Calculations on the aqueous equilibrium [Co(H2O)6]³⁺ + C2H8N2 ⇌ [Co(C2H8N2)(H2O)4]³⁺ + 2 H2O (ligand, in any protonation state: ethylenediamine) with ωB97M-V/SMD//B3LYP-D4 with 12 explicit outer waters plus a DLPNO-CCSD(T) correction found without them (remark: the same calculation in ωB97M-V/SMD missed its lab check; the method's mean absolute error on like measurements is 2.3 log units; a structure keeps a stray imaginary mode) yield a log10 of the binding constant at 25 °C of 25.3.